Simulation summary

When one CH4 molecule in amorphous As2Se3 (at one cell's lowest site, centred 3.05 Å from the nearest atom of the undisturbed glass, closest contact H to As 2.98 Å) is calculated with PBE0-D3(BJ) on r2SCAN+rVV10 geometries (remark: not checked against measurements; a learned potential made the glass), the binding energy of the dissolved species in the host (free gas as zero, negative if bound) is -0.25 eV. We ran ωB97X-D3(BJ) on the reactant complex of the gas-phase ligand exchange SnH3Cl + AlH3 → SnH4 + AlH2Cl (singlet) and found that its Sn–Cl separation for the bond that undergoes scission in the reaction is 2.40 Å, its Mayer bond order for the tin–chlorine bond that undergoes cleavage in the reaction is 0.72, its Al–H separation for the bond that undergoes scission in the reaction is 1.61 Å, its Mayer bond order for the aluminum–hydrogen bond that undergoes cleavage in the reaction is 0.84, its separation of the tin and hydrogen atoms between which the reaction forms a bond is 2.72 Å and its MBO(Sn–H) for the bond formed during the reaction is 0.10. When W((CH3)3CN)2(N(CH3)2)2 adsorbed on Si-terminated tetragonal WSi2(112) is calculated with rev-vdW-DF2, the change in zero-point vibrational energy (ZPVE) upon adsorption is 0.12 eV, the q_Bader(ads) is -0.89 e and the work function shift on adsorption at 1 adsorbate per 1.66 nm² is -1.21 eV. We ran r2SCAN+rVV10 on an individual Ge atom on the (100) surface of Ta (remark: this method missed its lab check on barriers) and found that its lowest hopping diffusion barrier is 2.188 eV and its adatom–substrate atom exchange barrier is 2.526 eV.